First-principles data

Compound, Case, Method, Remark, Result
gaseous MoO(OH)2, name: dihydroxooxomolybdenum, binary-encounter-Bethe (BEB) theory on Hartree-Fock orbitals with an ωB97M-V threshold, not checked against measurements; a ground state's spin is unsure, total ionisation cross section σ_ion for 10 eV electrons 0.0798 Å²
gaseous TiH3, name: titanium trihydride, binary-encounter-Bethe (BEB) theory on G0W0 levels//ωB97X-D3(BJ), not checked against measurements, total ionisation cross section σ_ion for 10 eV electrons 0.0424 Å²; total ionisation cross section σ_ion for 12 eV electrons 0.426 Å²; total ionisation cross section σ_ion for 15 eV electrons 1.53 Å²; total ionisation cross section σ_ion for 20 eV electrons 2.97 Å²; total ionisation cross section σ_ion for 30 eV electrons 4.54 Å²; total ionisation cross section σ_ion for 50 eV electrons 5.50 Å²